Simulation summary

Compound & Space group & System & Functional & Remark & E_form [eV] \\
\hline
Sc₂PBi & R3m & neutral Biᵢ, 28-atom supercell, referenced to the pure elements & r²SCAN & - & 1.45 \\
SnGe3S2Se2 & Cm & neutral Li interstitial, 32-atom cell, from the pure elements & r²SCAN & doubtful: it includes the strain energy of another functional's geometry & -0.14 \\
La₃Sb₂S & P3̄m1 & neutral Sbᵢ, 24-atom supercell, referenced to the pure elements & PBEsol & - & 2.16 \\
LiGaI4 & I-4 & neutral Ga vacancy, 48-atom cell, from the pure elements & r2SCAN+D3(BJ)-ATM & doubtful: it includes the strain energy of another functional's geometry & 3.96 \\
In₄PAsSb₂ & I4̄2m & neutral Va_Sb, 32-atom supercell, referenced to the pure elements & r2SCAN+D3(BJ)-ATM & doubtful & 2.53 \\
TaTi₃C₄ & Cmmm & neutral Va_C (next to 2 Ta and 4 Ti), 32-atom supercell, referenced to the pure elements & MACE-MPA-0 (machine-learned potential) & - & 0.84 \\
Li₂PtF₆ & P4₂/mnm & neutral Va_Pt, 36-atom supercell, referenced to the pure elements & r²SCAN & doubtful: the cell, or its vacuum, may be too small for this result & 11.26 \\
LaPtAlSi₂ & I4mm & neutral Al_La, 45-atom supercell, referenced to the pure elements & r²SCAN & - & 4.66 \\
YSc₃C₂S₂ & P3m1 & neutral C_S (next to 3 Sc and 3 Y), 32-atom supercell, referenced to the pure elements & r2SCAN+rVV10 & - & 6.64 \\
ZrPd₃ & I4/mmm & neutral Zr_Pd (site 2 of 2), supercell of 32 atoms, under zirconium-rich conditions & MS0 & doubtful: it includes the strain energy of another functional's geometry & -0.62 \\
ScPdAg & Cmcm & neutral Ag_Pd, 36-atom supercell, referenced to the pure elements & PET-OMAD-S (machine-learned potential) & - & 1.12 \\
Zn₂Si₃O₈ & C2/m & neutral Va_Zn, 26-atom supercell, referenced to the pure elements & r²SCAN & doubtful: it includes the strain energy of another functional's geometry & 5.30 \\